Simulation summary

CdZnS2 (Pmc21, #26)
functional: DFT-HSE06
calculated direct band gap: 2.66 eV
calculated electronic band gap Eg with SOC included: 2.65 eV